Computed values

formula  case  method  remark  result
a free-standing (010) film of 6 cation layers cut from polar orthorhombic (Pca21) ZrO2  polar axis c, 2×1 cell, bare, doped with 2 Gd for Zr and 1 O vacancy per 54 Å² cell, dopants in the outermost cation layer  r2SCAN+rVV10  not checked against measurements  energy of solution of bixbyite Gd₂O₃ with formation of monoclinic ZrO₂ -0.118 eV per Gd; Δ(E_vac,near − E_vac,far) on doping (faces near to and far from the dopants) -1.63 eV
unsupported (010) nanosheet comprising 6 cationic layers of orthorhombic Pca21-HfO₂  polar axis c, 2×1 cell, bare, doped with 2 Gd for Hf and 1 O vacancy per 53 Å² cell, dopants in the second cation layer at the face with the higher vacuum level before doping  one-shot HSE06 on r2SCAN+rVV10 orbitals and geometries  not checked against measurements  energy of solution of bixbyite Gd₂O₃ with formation of monoclinic HfO₂ -0.371 eV per Gd